Calculated properties

crystal  symmetry  system  theory  V/N [Å3/atom]
CdInAlO4  Imma  +3% isotropic strain within the (001) plane  MACE-MPA-0 (machine-learned potential)  13